CaLiLuIn (space group F-43m) / DFT-PBEsol / lowest ω_opt(Γ) (< 0 if imaginary): 99.84 cm⁻¹
W5Mo3 (space group Pm) / DFT-r2SCAN / λe-ph: 0.283 / electron mean free path (EMFP) at 300 K: 10.13 nm
Ru3Pt (space group Pm-3m) / DFT (LDA) / V/N: 13.4 Å3/atom
antiperovskite Sr3SnO (space group Pm-3m), +2.4% biaxial strain in the (001) plane / N12 (remark: without LO-TO splitting) / ω_max(Γ): 275 cm⁻¹
TaMo2N (space group C2/m), on the lattice of TaV2N / DFT (LDA) / calculated electronic band gap: 0.00 eV
CdI2-type zirconium ditelluride, +1% uniaxial strain along [11-20] / BEEF-vdW / lowest ω_opt(Γ) (< 0 if imaginary): 96.12 cm⁻¹
NiMoO3 (space group R-3), +2% biaxial strain in the (0001) plane, other dimensions held / PET-OMat-S (machine-learned potential) (remark: doubtful: it relaxed to a cell whose proportions differ from the given one's by over 8%) / lowest ω_opt(Γ) (< 0 if imaginary): -41.94 cm⁻¹
antiperovskite Co3InN / r2SCAN+rVV10 / DOS near EF (about ±0.4 eV): 0.396 states/eV per atom / spin polarisation of the electronic states near the Fermi level: -52.13 % / highest spin magnetic moment among all atomic sites: 1.119 Bohr magnetons